crystal & method & Mo-C bond length in the transition state (breaking bond) [angstrom] & C-O bond length in the transition state (forming bond) [angstrom] & imaginary frequency of the transition state (magnitude, rigid slab) [1/cm] & net charge on the adsorbate at the saddle point (Bader partitioning) [e] & ZPE(TS) − ZPE(reactant state) [eV] \\
\hline
reaction Mo(CH2CHCH2)Cp(CO)2* + O* → Mo(CH2CHCH2)Cp(CO)* + CO2* on Mo(110) & rev-vdW-DF2 & 4.76 & 1.75 & 385 & -3.23 & -0.03 \\